First-principles data

1. BaLa2SnO6 [R-3]: SCAN volume per atom 16.8 Å^3/atom
2. Sr2IrZn [P21/m]: PET-OMat-S (machine-learned potential) incompressibility 34 GPa